Relaxed structures from a DFT study of interstitial H in amorphous In-Zn oxide (In:Zn = 5:1)

They can include metastable forms and reference structures, such as a clean host or a free molecule. Learned potentials proposed many of the starting structures, and made any amorphous part.

A periodic cell (HIn60O102Zn12, net moment 1 μB), relaxed in r2SCAN:
175
Lattice="13.3101 0 0 0 13.3101 0 0 0 13.3101" pbc="T T T"
O 4.441 7.221 0.016
O 10.943 9.227 0.13
O 12.075 12.623 0.142
O 2.06 4.701 0.163
In 2.556 8.629 0.224
In 12.703 10.421 0.432
O 2.764 12.472 0.441
O 6.632 0.272 0.508
O 3.602 2.029 0.644
In 5.667 2.176 0.559
In 9.799 2.395 0.581
O 0.43 1.886 0.762
In 7.841 5.044 0.819
Zn 10.893 7.191 0.841
O 7.946 8.758 0.817
In 5.733 8.693 0.874
O 9.635 11.947 0.951
In 0.117 3.887 1.202
In 3.737 5.571 1.228
In 2.112 0.876 1.435
O 7.672 3.015 1.351
O 1.117 9.88 1.439
O 3.941 9.497 1.675
In 9.434 10.077 1.739
O 11.265 3.454 1.834
O 9.399 6.074 1.807
In 8.009 13.001 1.893
O 2.517 7.233 1.956
O 6.561 6.083 2.063
In 2.917 11.229 2.106
In 11.342 12.791 2.094
O 9.84 1.009 2.195
O 11.987 6.754 2.447
O 11.783 10.764 2.384
O 7.711 11.102 2.663
O 1.212 12.408 2.713
O 5.37 1.938 2.77
In 7.983 7.548 2.751
O 0.849 4.705 2.988
In 0.772 6.802 2.984
O 6.049 8.614 3.008
O 4.149 4.884 3.127
In 10.71 5.006 3.167
O 9.675 8.672 3.159
O 2.094 1.782 3.357
In 7.433 2.684 3.405
In 0.293 10.511 3.462
O 4.444 11.876 3.496
In 3.808 8.337 3.644
In 3.777 2.966 3.719
O 12.137 0.422 3.775
O 7.508 0.636 3.756
In 10.872 2.108 3.826
In 5.993 5.578 4.003
O 2.299 9.936 4.037
In 6.296 10.525 4.046
O 9.234 3.488 4.116
In 5.353 0.303 4.152
O 13.215 8.511 4.184
In 11.222 7.985 4.3
In 0.847 0.276 4.406
O 11.942 3.769 4.552
O 7.612 6.809 4.705
O 2.208 6.938 4.668
O 6.298 3.718 4.768
O 10.581 6.089 4.945
In 0.656 3.888 4.965
O 4.83 6.92 5.081
O 9.71 11.731 5.057
O 4.721 9.627 5.253
O 13.135 11.589 5.276
O 6.357 12.272 5.448
O 4.53 1.716 5.509
O 2.708 3.74 5.521
In 3.362 11.226 5.498
O 10.125 1.141 5.574
O 2.467 13.069 5.574
In 8.308 13.248 5.66
Zn 6.264 8.039 5.833
In 1.39 8.417 5.788
In 11.392 12.671 5.823
O 0.523 1.906 5.892
O 7.283 9.72 5.902
In 3.477 5.629 6.067
O 10.164 8.473 6.057
Zn 9.233 3.006 6.177
Zn 11.633 5.074 6.348
In 8.95 6.572 6.315
In 2.595 1.655 6.446
In 9.269 10.293 6.514
O 0.234 5.261 6.61
O 7.714 1.756 6.704
In 5.904 2.852 6.69
O 1.936 10.167 6.735
O 8.24 4.645 7.141
O 13.084 8.239 7.127
Zn 13.274 10.602 7.062
O 10.902 3.416 7.239
O 5.065 4.68 7.219
In 6.253 11.019 7.248
Zn 12.285 1.997 7.317
O 7.194 7.295 7.464
O 11.336 10.723 7.518
O 4.33 11.746 7.489
O 8.215 11.976 7.499
O 2.736 6.817 7.553
O 11.964 0.127 7.676
O 10.601 6.338 7.77
In 11.13 8.463 8.026
In 0.705 6.654 8.202
O 2.956 1.163 8.367
In 6.558 5.511 8.48
O 9.176 9.373 8.534
Zn 7.728 1.33 8.646
O 5.753 1.677 8.626
In 9.766 4.583 8.695
In 2.528 10.483 8.694
O 0.256 2.446 8.753
O 0.435 10.934 9.03
In 4.51 13.238 8.993
O 4.242 9.44 9.198
O 1.673 8.371 9.304
In 7.356 8.419 9.251
O 6.701 10.405 9.285
In 11.978 12.032 9.26
In 3.618 7.489 9.405
O 8.676 2.849 9.624
In 8.617 11.357 9.572
Zn 13.026 3.948 9.68
O 5.724 7.099 9.84
O 8.596 0.176 9.9
In 1.774 1.673 9.94
O 8.358 5.646 9.877
O 0.318 5.68 9.984
O 11.958 8.375 9.977
O 11.143 3.907 10.136
O 5.81 4.405 10.146
O 3.108 11.979 10.067
Zn 5.059 2.629 10.232
In 10.15 1.785 10.646
O 10.591 10.959 10.59
In 0.471 9.148 10.721
O 5.633 12.622 10.651
O 11.538 0.222 10.755
O 3.275 2.715 10.844
O 3.163 6.144 10.938
In 4.854 10.61 10.863
H 0.541 3.151 11.005
In 7.599 3.902 11.142
O 8.49 8.574 11.087
O 1.17 0.398 11.415
In 10.558 8.859 11.369
Zn 8.579 6.694 11.536
In 5.111 5.888 11.677
In 7.209 0.164 11.754
O 6.413 2.195 11.762
O 8.268 11.55 11.774
In 1.249 5.92 11.885
O 2.975 9.97 11.929
O 0.128 10.827 11.862
In 2.03 11.855 11.904
In 11.099 4.742 12.04
In 10.232 12.337 12.216
O 10.408 6.761 12.262
O 9.206 0.927 12.441
In 12.812 1.009 12.406
O 11.38 2.517 12.391
O 7.118 5.782 12.351
O 0.907 7.899 12.417
O 5.866 9.734 12.407
Zn 7.744 9.835 12.419
Zn 3.178 3.327 12.619
O 9.169 4.046 12.637
O 12.824 5.191 12.997
O 4.903 4.309 13.227

A periodic cell (HIn60O102Zn12, net moment 1 μB), relaxed in HSE06:
175
Lattice="13.3101 0 0 0 13.3101 0 0 0 13.3101" pbc="T T T"
O 4.447 7.255 0.119
O 10.958 9.235 0.114
O 12.051 12.627 0.078
O 2.099 4.708 0.238
In 2.575 8.61 0.293
In 12.703 10.428 0.431
O 2.783 12.483 0.408
O 6.682 0.298 0.499
O 3.671 1.969 0.51
In 5.708 2.186 0.56
In 9.82 2.434 0.559
O 0.439 1.883 0.753
In 7.867 5.067 0.843
Zn 10.923 7.172 0.834
O 7.933 8.778 0.817
In 5.754 8.758 0.875
O 9.647 11.941 0.951
In 0.117 3.867 1.242
O 7.692 3.04 1.343
In 3.758 5.591 1.292
In 2.162 0.912 1.35
O 1.143 9.898 1.413
O 3.957 9.559 1.665
In 9.412 10.076 1.723
O 9.414 6.095 1.824
O 11.274 3.447 1.892
In 8.043 13.031 1.892
In 11.356 12.813 2.048
O 9.864 1.025 2.149
O 6.599 6.054 2.142
In 2.978 11.299 2.075
O 2.581 7.26 2.184
O 11.833 10.81 2.363
O 12.014 6.726 2.474
O 7.724 11.137 2.651
O 1.269 12.364 2.711
O 5.372 1.949 2.766
In 7.975 7.547 2.781
O 0.84 4.623 3.032
O 6.072 8.669 3.001
In 0.784 6.714 3.087
O 9.67 8.678 3.142
O 4.15 4.852 3.161
In 10.719 5.04 3.192
O 2.187 1.705 3.3
In 7.434 2.713 3.388
In 0.351 10.492 3.415
O 4.444 11.88 3.532
In 3.912 8.447 3.601
O 12.171 0.475 3.704
O 7.533 0.672 3.747
In 10.899 2.162 3.775
In 3.777 2.954 3.754
In 5.38 0.311 4.136
O 9.244 3.508 4.096
In 5.948 5.6 4.065
O 2.31 9.807 4.126
In 6.384 10.563 4.084
O 13.187 8.543 4.171
In 0.887 0.291 4.342
In 11.206 8.006 4.301
O 11.949 3.829 4.634
O 6.325 3.732 4.77
O 7.54 6.866 4.75
O 10.555 6.121 4.966
O 1.737 6.545 5.036
O 4.678 6.959 5.046
In 0.649 3.95 5.091
O 9.698 11.745 5.072
O 13.157 11.654 5.178
O 4.799 9.664 5.263
O 6.407 12.31 5.438
O 10.169 1.18 5.514
O 4.534 1.707 5.502
In 3.374 11.198 5.533
O 2.687 3.7 5.582
O 2.429 13.025 5.597
In 11.399 12.703 5.671
In 8.335 13.289 5.663
In 1.3 8.414 5.783
O 0.519 1.901 5.875
Zn 6.202 8.091 5.853
O 7.335 9.752 5.923
Zn 9.186 3.074 6.137
In 3.438 5.615 6.136
O 10.175 8.493 6.065
In 8.916 6.64 6.341
In 2.594 1.607 6.433
Zn 11.565 5.112 6.4
In 9.324 10.318 6.558
O 7.724 1.779 6.706
In 5.903 2.861 6.678
O 1.943 10.12 6.76
Zn 0.084 10.949 6.997
Zn 12.136 1.947 7.074
O 8.206 4.697 7.144
O 13.08 7.945 7.128
O 5.097 4.699 7.192
O 0.075 4.848 7.168
In 6.306 11.054 7.243
O 10.833 3.401 7.259
O 7.147 7.336 7.48
O 11.438 10.657 7.501
O 4.386 11.773 7.468
O 8.256 12.007 7.506
O 11.931 0.096 7.555
O 2.814 6.706 7.735
O 10.537 6.357 7.789
In 11.221 8.474 8.015
In 0.804 6.621 8.327
O 2.952 1.169 8.366
In 6.522 5.556 8.506
O 5.726 1.707 8.623
O 9.232 9.393 8.559
Zn 7.707 1.377 8.661
In 9.689 4.604 8.702
In 2.474 10.482 8.746
O 0.523 11.269 8.889
Zn 12.827 4.112 9.007
In 4.53 13.233 8.968
O 0.06 2.198 9.126
O 4.221 9.492 9.223
In 11.948 12.04 9.195
In 7.404 8.441 9.256
O 6.73 10.411 9.265
O 1.673 8.436 9.354
In 3.657 7.543 9.486
H 12.708 1.618 9.55
In 8.608 11.395 9.575
O 8.649 2.881 9.657
O 8.581 0.208 9.908
O 8.324 5.674 9.892
O 5.752 7.152 9.889
In 1.875 1.585 10.006
O 11.161 3.935 10.048
O 0.427 5.504 10.016
O 12.021 8.432 10.009
O 3.124 11.999 10.098
Zn 5.035 2.691 10.226
O 5.805 4.457 10.182
O 11.639 0.372 10.594
In 10.126 1.81 10.641
O 10.596 11.049 10.579
O 5.649 12.635 10.627
O 3.214 2.854 10.804
In 0.545 8.996 10.909
In 4.842 10.644 10.866
O 3.201 6.236 11.035
O 8.531 8.581 11.094
In 7.588 3.936 11.171
In 10.583 8.894 11.351
O 1.206 0.429 11.511
Zn 8.63 6.695 11.554
In 7.204 0.188 11.742
In 5.141 5.937 11.734
O 6.412 2.22 11.759
O 0.141 10.77 11.85
O 8.26 11.569 11.765
In 11.17 4.742 11.943
In 1.284 5.81 11.902
O 2.93 9.927 11.943
In 2.016 11.827 11.907
O 10.475 6.753 12.239
In 10.202 12.349 12.22
O 9.24 0.934 12.427
In 12.791 1.021 12.405
O 11.385 2.534 12.363
O 7.145 5.815 12.391
O 5.851 9.777 12.405
Zn 7.734 9.838 12.387
O 0.957 7.77 12.543
Zn 3.24 3.381 12.628
O 9.206 4.079 12.62
O 12.855 5.099 12.99
O 4.926 4.359 13.266

A periodic cell (HIn60O102Zn12, charge -1), relaxed in r2SCAN:
175
Lattice="13.3101 0 0 0 13.3101 0 0 0 13.3101" pbc="T T T"
O 4.439 7.202 0.012
O 10.958 9.227 0.141
O 12.103 12.659 0.107
O 2.042 4.667 0.153
In 2.546 8.615 0.222
In 12.712 10.445 0.43
O 2.758 12.437 0.423
O 6.643 0.274 0.518
O 3.616 1.977 0.562
In 5.669 2.178 0.553
In 9.779 2.397 0.591
O 0.417 1.866 0.794
In 7.847 5.061 0.819
Zn 10.946 7.165 0.822
O 7.951 8.776 0.828
In 5.733 8.668 0.872
O 9.66 11.955 0.944
In 0.11 3.872 1.208
In 3.712 5.557 1.22
In 2.131 0.862 1.4
O 7.665 3.032 1.359
O 1.103 9.854 1.439
O 3.944 9.478 1.663
In 9.468 10.086 1.744
O 9.41 6.092 1.805
O 11.249 3.454 1.857
O 2.497 7.217 1.931
In 8.026 13.004 1.899
O 6.575 6.106 2.063
In 2.917 11.217 2.105
In 11.383 12.825 2.06
O 9.836 1.008 2.196
O 11.795 10.786 2.381
O 11.988 6.784 2.476
O 7.742 11.109 2.677
O 1.189 12.412 2.675
O 5.36 1.949 2.767
In 7.998 7.569 2.758
O 0.848 4.713 2.984
In 0.772 6.815 2.991
O 6.054 8.624 3.013
O 4.152 4.891 3.122
In 10.7 5.021 3.175
O 9.678 8.7 3.189
O 2.142 1.772 3.311
In 7.417 2.692 3.413
In 0.3 10.505 3.478
O 4.471 11.884 3.469
In 3.799 8.361 3.657
O 12.133 0.439 3.766
O 7.495 0.644 3.757
In 10.865 2.125 3.817
In 3.785 2.977 3.75
In 5.994 5.593 3.997
O 2.333 10.01 3.968
In 6.298 10.541 4.037
O 9.216 3.503 4.117
In 5.335 0.314 4.157
O 13.234 8.515 4.244
In 11.23 7.996 4.318
In 0.87 0.295 4.357
O 11.929 3.787 4.551
O 2.248 6.977 4.636
O 7.618 6.814 4.707
O 6.262 3.725 4.77
O 10.567 6.103 4.95
In 0.65 3.898 4.954
O 4.842 6.924 5.1
O 9.725 11.752 5.079
O 4.724 9.638 5.252
O 13.132 11.61 5.27
O 4.501 1.716 5.527
O 2.702 3.75 5.528
In 3.346 11.222 5.492
O 6.352 12.283 5.451
O 10.105 1.159 5.556
O 2.466 13.072 5.562
In 8.302 13.255 5.658
O 0.527 1.898 5.796
Zn 6.278 8.049 5.831
In 11.406 12.729 5.811
In 1.363 8.286 5.905
O 7.292 9.731 5.899
In 3.488 5.626 6.069
O 10.166 8.481 6.076
Zn 9.24 3.006 6.184
Zn 11.632 5.074 6.342
In 8.954 6.579 6.328
In 2.542 1.654 6.491
O 0.233 5.369 6.492
In 9.282 10.31 6.523
O 7.705 1.765 6.7
In 5.883 2.843 6.699
O 1.922 10.113 6.701
Zn 13.281 10.639 7.038
O 8.243 4.653 7.149
O 10.909 3.424 7.235
O 5.061 4.682 7.236
O 13.061 8.179 7.204
In 6.247 11.02 7.243
Zn 12.374 2.044 7.358
O 2.672 6.816 7.526
O 7.199 7.302 7.47
O 11.346 10.724 7.53
O 4.317 11.727 7.485
O 8.205 11.983 7.504
O 11.985 0.161 7.674
O 10.602 6.34 7.784
In 11.124 8.473 8.052
In 0.648 6.561 8.261
O 2.934 1.104 8.385
O 0.472 2.644 8.534
In 6.575 5.506 8.482
O 9.168 9.384 8.544
Zn 7.721 1.328 8.644
O 5.748 1.661 8.62
In 9.789 4.576 8.7
In 2.529 10.447 8.668
O 0.452 10.948 8.999
In 4.493 13.222 9.01
O 4.248 9.4 9.167
O 1.665 8.35 9.302
In 7.346 8.422 9.261
O 6.693 10.407 9.287
In 11.997 12.05 9.252
In 3.6 7.463 9.399
O 8.661 2.851 9.615
In 8.615 11.362 9.578
O 5.719 7.087 9.837
O 8.593 0.177 9.9
In 1.726 1.756 9.92
Zn 13.051 3.783 9.864
O 8.374 5.645 9.881
O 0.277 5.614 10.029
O 11.952 8.378 10.001
O 5.821 4.399 10.143
O 3.144 11.902 10.064
Zn 5.072 2.615 10.229
O 11.126 3.853 10.163
O 10.601 10.978 10.587
O 11.545 0.255 10.734
In 10.134 1.796 10.656
In 0.482 9.12 10.733
O 5.636 12.613 10.659
O 3.295 2.707 10.815
In 4.846 10.582 10.847
O 3.151 6.125 10.935
In 7.604 3.906 11.143
O 8.489 8.579 11.094
H 0.45 2.946 11.211
O 1.175 0.356 11.339
In 10.555 8.877 11.385
Zn 8.587 6.694 11.536
In 5.104 5.875 11.673
In 7.207 0.159 11.759
O 6.428 2.196 11.765
O 0.12 10.808 11.847
O 8.28 11.55 11.779
In 1.222 5.887 11.893
O 2.957 9.936 11.917
In 2.025 11.84 11.875
In 11.11 4.729 12.053
In 10.254 12.361 12.209
In 12.863 1.084 12.349
O 10.414 6.759 12.257
O 9.192 0.927 12.44
O 11.349 2.516 12.443
O 7.114 5.794 12.351
O 0.903 7.87 12.419
O 5.864 9.71 12.395
Zn 7.742 9.845 12.432
Zn 3.169 3.313 12.582
O 9.161 4.06 12.644
O 12.776 5.253 13.087
O 4.892 4.303 13.229

A periodic cell (HIn60O102Zn12, charge -1), relaxed in HSE06:
175
Lattice="13.3101 0 0 0 13.3101 0 0 0 13.3101" pbc="T T T"
O 4.46 7.21 0.069
O 10.944 9.248 0.12
O 12.088 12.657 0.064
O 2.078 4.643 0.197
In 2.55 8.605 0.28
In 12.691 10.463 0.416
O 2.743 12.413 0.42
O 6.659 0.282 0.506
O 3.654 1.921 0.501
In 5.685 2.174 0.547
In 9.766 2.4 0.572
O 0.424 1.858 0.78
In 7.856 5.063 0.83
Zn 10.903 7.206 0.848
O 7.924 8.794 0.827
In 5.719 8.711 0.898
O 9.652 11.959 0.935
In 0.12 3.852 1.224
In 3.731 5.56 1.237
In 2.148 0.864 1.355
O 7.658 3.039 1.355
O 1.082 9.868 1.425
O 3.927 9.483 1.71
In 9.418 10.101 1.723
O 11.239 3.463 1.845
O 9.41 6.095 1.812
In 8.024 13.01 1.889
O 2.514 7.218 2.01
In 11.379 12.85 2.013
O 6.606 6.075 2.106
In 2.928 11.235 2.118
O 9.83 1.013 2.16
O 11.805 10.834 2.355
O 12.002 6.778 2.484
O 7.733 11.128 2.679
O 1.212 12.422 2.663
O 5.353 1.949 2.764
In 7.984 7.566 2.767
O 0.833 4.709 2.998
In 0.771 6.802 3.03
O 6.07 8.635 3.016
O 4.167 4.876 3.119
O 9.69 8.683 3.118
In 10.711 5.029 3.172
O 2.169 1.769 3.267
In 7.415 2.694 3.4
In 0.297 10.539 3.433
O 4.478 11.889 3.47
O 12.138 0.484 3.703
O 7.493 0.653 3.738
In 3.761 8.364 3.694
In 10.853 2.153 3.766
In 3.79 2.976 3.757
In 5.992 5.588 4.023
O 2.301 10.022 3.996
In 6.301 10.542 4.043
In 5.342 0.315 4.14
O 9.209 3.516 4.085
O 13.176 8.572 4.219
In 0.887 0.321 4.315
In 11.196 7.997 4.306
O 11.931 3.78 4.531
O 7.613 6.825 4.722
O 2.179 7.027 4.731
O 6.278 3.717 4.762
O 10.567 6.106 4.946
In 0.652 3.871 4.96
O 4.813 6.915 5.095
O 9.713 11.752 5.106
O 4.715 9.639 5.228
O 13.123 11.708 5.196
O 6.364 12.289 5.429
O 10.069 1.174 5.476
O 4.507 1.707 5.516
O 2.718 3.755 5.521
In 3.356 11.222 5.516
O 2.464 13.061 5.539
In 8.289 13.258 5.648
In 11.378 12.8 5.703
O 0.562 1.883 5.785
Zn 6.28 8.052 5.825
In 1.238 8.414 5.87
O 7.294 9.745 5.906
In 3.488 5.625 6.107
O 10.168 8.488 6.067
Zn 9.231 3.019 6.164
Zn 11.626 5.07 6.348
In 8.958 6.588 6.34
In 2.562 1.619 6.486
O 0.235 5.217 6.546
In 9.309 10.314 6.555
O 7.704 1.761 6.698
In 5.886 2.832 6.687
O 1.91 10.151 6.724
Zn 0.042 10.993 7.003
O 10.891 3.411 7.235
O 5.105 4.673 7.219
O 8.252 4.667 7.156
O 13.068 7.975 7.204
In 6.277 11.039 7.24
Zn 12.361 2.02 7.369
O 7.198 7.301 7.475
O 11.409 10.661 7.534
O 4.363 11.742 7.471
O 8.215 11.985 7.503
O 11.922 0.129 7.598
O 2.743 6.681 7.671
O 10.584 6.347 7.782
In 11.193 8.481 8.037
In 0.721 6.446 8.229
O 2.933 1.086 8.384
In 6.576 5.514 8.491
O 5.729 1.657 8.612
O 0.425 2.56 8.596
O 9.196 9.384 8.55
Zn 7.705 1.342 8.652
In 9.789 4.58 8.698
In 2.461 10.418 8.727
O 0.508 11.243 8.887
In 4.485 13.2 9.007
In 7.37 8.424 9.245
O 4.219 9.415 9.195
In 11.951 12.054 9.228
O 1.659 8.404 9.322
O 6.703 10.39 9.269
In 3.609 7.479 9.449
O 8.668 2.85 9.628
In 8.591 11.369 9.581
O 8.564 0.172 9.903
In 1.729 1.704 9.934
Zn 13.043 3.769 9.878
O 8.374 5.627 9.886
O 5.738 7.103 9.85
O 0.357 5.582 10.034
O 11.963 8.405 10.027
O 3.151 11.875 10.093
Zn 5.057 2.641 10.211
O 11.12 3.883 10.174
O 5.829 4.417 10.155
O 10.576 11.003 10.576
O 5.635 12.599 10.642
O 11.526 0.266 10.704
In 10.125 1.801 10.662
O 3.27 2.725 10.791
In 0.508 8.945 10.863
In 4.822 10.582 10.857
O 3.186 6.161 10.994
In 7.603 3.904 11.144
O 8.493 8.57 11.09
H 0.444 2.893 11.245
O 1.179 0.331 11.372
In 10.544 8.904 11.367
Zn 8.609 6.682 11.531
In 7.191 0.158 11.745
In 5.133 5.89 11.699
O 6.429 2.199 11.758
O 0.125 10.715 11.826
O 8.267 11.55 11.776
In 1.269 5.799 11.912
In 2.001 11.8 11.881
O 2.925 9.897 11.951
In 11.105 4.729 12.067
In 10.228 12.375 12.191
In 12.859 1.099 12.325
O 10.43 6.755 12.27
O 9.179 0.928 12.427
O 11.327 2.499 12.431
O 7.131 5.79 12.365
O 5.827 9.753 12.426
Zn 7.706 9.834 12.402
O 0.946 7.755 12.512
Zn 3.204 3.304 12.579
O 9.158 4.061 12.647
O 12.817 5.154 13.044
O 4.9 4.312 13.236

A periodic cell (In60O102Zn12), relaxed in r2SCAN:
174
Lattice="13.3101 0 0 0 13.3101 0 0 0 13.3101" pbc="T T T"
O 4.436 7.261 0.035
O 11.001 9.22 0.097
O 12.11 12.638 0.106
O 2.068 4.747 0.151
In 2.589 8.65 0.195
In 12.742 10.44 0.402
O 2.793 12.526 0.383
O 6.675 0.296 0.457
O 3.639 2.055 0.546
In 5.698 2.195 0.519
In 9.849 2.431 0.516
O 0.438 1.9 0.724
In 7.879 5.065 0.79
Zn 10.983 7.141 0.772
In 5.783 8.733 0.807
O 7.981 8.774 0.774
O 9.675 11.951 0.9
In 0.111 3.894 1.175
In 3.745 5.595 1.226
O 7.703 3.036 1.305
In 2.15 0.93 1.356
O 1.176 9.908 1.401
O 3.986 9.568 1.594
In 9.488 10.076 1.692
O 11.287 3.446 1.847
O 9.429 6.098 1.776
In 8.059 13.029 1.839
In 2.958 11.29 2.026
O 9.879 1.029 2.134
O 6.588 6.086 2.057
O 2.588 7.274 2.101
In 11.371 12.805 2.051
O 11.82 10.774 2.346
O 12.014 6.732 2.431
O 7.758 11.126 2.605
O 5.386 1.951 2.724
In 8.004 7.556 2.724
O 1.252 12.362 2.706
O 6.087 8.668 2.944
O 0.87 4.622 2.97
In 0.79 6.721 3.012
O 4.146 4.874 3.109
In 10.715 5.03 3.15
O 9.677 8.696 3.15
O 2.187 1.706 3.308
In 7.453 2.708 3.36
In 0.341 10.489 3.426
In 3.935 8.447 3.521
O 4.441 11.87 3.482
O 12.181 0.446 3.725
O 7.53 0.656 3.703
In 3.792 2.964 3.708
In 10.925 2.147 3.775
In 5.956 5.61 3.991
In 6.397 10.56 4.031
In 5.373 0.311 4.098
O 9.26 3.503 4.08
O 13.23 8.511 4.136
O 2.33 9.787 4.081
In 11.236 7.999 4.274
In 0.889 0.282 4.363
O 11.964 3.841 4.583
O 6.312 3.741 4.721
O 7.543 6.865 4.693
O 10.556 6.112 4.927
O 1.753 6.503 4.945
O 4.688 6.97 4.989
O 9.737 11.737 5.01
In 0.664 3.977 5.053
O 4.808 9.655 5.223
O 13.161 11.575 5.23
O 6.393 12.297 5.404
O 10.147 1.152 5.487
O 4.558 1.718 5.471
O 2.706 3.709 5.532
In 3.39 11.207 5.479
O 2.467 13.038 5.574
In 8.341 13.266 5.609
In 1.424 8.375 5.728
In 11.426 12.692 5.733
Zn 6.194 8.089 5.813
O 0.543 1.913 5.855
O 7.332 9.74 5.876
O 10.174 8.48 6.026
Zn 9.256 2.99 6.131
In 3.45 5.616 6.08
Zn 11.561 5.068 6.343
In 8.908 6.617 6.289
In 2.614 1.637 6.409
In 9.315 10.314 6.49
In 5.935 2.877 6.648
O 7.736 1.763 6.666
O 1.967 10.127 6.707
Zn 13.306 10.598 7.014
O 8.194 4.668 7.101
O 0.082 4.987 7.084
O 13.105 8.192 7.086
O 10.872 3.377 7.231
O 5.078 4.707 7.164
In 6.297 11.045 7.216
Zn 12.343 1.957 7.336
O 7.137 7.334 7.428
O 4.37 11.771 7.444
O 11.374 10.677 7.491
O 8.256 11.998 7.457
O 11.941 0.091 7.611
O 2.777 6.83 7.582
O 10.543 6.351 7.739
In 11.153 8.455 7.992
O 2.982 1.205 8.339
In 0.753 6.732 8.272
In 6.542 5.542 8.462
O 9.194 9.375 8.503
Zn 7.743 1.35 8.616
O 5.768 1.721 8.594
In 9.708 4.584 8.651
In 2.551 10.499 8.66
O 0.098 2.361 8.944
In 4.532 13.27 8.949
Zn 12.898 4.165 9.003
O 0.463 10.954 8.989
In 7.376 8.442 9.228
O 4.284 9.475 9.152
In 11.992 12.027 9.206
O 1.718 8.428 9.313
O 6.734 10.435 9.254
In 3.662 7.532 9.41
In 8.65 11.377 9.535
O 8.678 2.859 9.611
O 8.34 5.673 9.847
O 5.752 7.132 9.845
O 8.63 0.194 9.853
In 1.764 1.746 9.881
O 12.009 8.377 9.944
O 11.173 3.948 10.015
O 0.358 5.629 9.983
O 3.137 12.004 10.016
O 5.813 4.437 10.131
Zn 5.032 2.675 10.192
In 10.232 1.832 10.567
O 10.619 10.96 10.555
O 5.658 12.662 10.609
O 11.562 0.216 10.716
In 0.497 9.186 10.717
O 3.227 2.849 10.77
In 4.887 10.649 10.816
O 3.187 6.216 10.956
In 7.61 3.921 11.123
O 8.527 8.586 11.057
In 10.596 8.862 11.332
O 1.248 0.486 11.415
Zn 8.611 6.703 11.509
In 7.25 0.207 11.699
O 6.41 2.224 11.722
In 5.131 5.92 11.671
O 8.295 11.583 11.735
O 0.164 10.874 11.835
In 2.063 11.904 11.845
In 11.184 4.766 11.897
In 1.246 5.93 11.852
O 3.008 10.012 11.903
O 10.453 6.77 12.2
In 10.26 12.365 12.166
O 11.447 2.561 12.323
O 7.14 5.813 12.338
O 5.912 9.73 12.327
O 9.256 0.972 12.376
In 12.835 1.011 12.353
O 0.935 7.921 12.413
Zn 7.792 9.863 12.373
Zn 3.205 3.391 12.572
O 9.224 4.089 12.584
O 12.81 5.246 13.015
O 4.917 4.357 13.211
